At the r2SCAN on r2SCAN+rVV10 geometries level, the adsorbed product of the step O-SiH2Me* + O3 → O-SiHMe(OOOH)* (earlier: SiH3Me binds at O-H and loses H as H2) on (101)-oriented α-cristobalite SiO2 with a single-silanol surface concentration of 4.9 × 10¹⁴ cm⁻² (at a coverage of 0.61/nm²) (remark: the product may have lower forms) shows an adsorbate-induced VL shift vs. the surface before adsorption of 0.15 eV.